Calculated properties

r²SCAN+rVV10 gives Pt(MeCp)Me3 adsorbed on bare amorphous InGaZnO4 (coverage 0.86 per nm², intact) (remark: one small patch, and a learned potential made the glass) an E_def,surf of 0.24 eV, a deformation energy of the adsorbate of 0.12 eV, an interaction energy of the deformed adsorbate and surface of -1.91 eV and a nonlocal vdW term of the adsorption energy of -0.53 eV. LAK ΔSCF on r²SCAN geometries predicts that the nearest metal to an H on metal at an O vacancy holding two H (charge +2) in amorphous 10:1:1 indium-gallium-zinc oxide (remark: not checked against measurements; a learned potential made the glass) has an In 3d binding energy shift scatter (1σ, 4 sites where the selected atom is In) of 0.19 eV.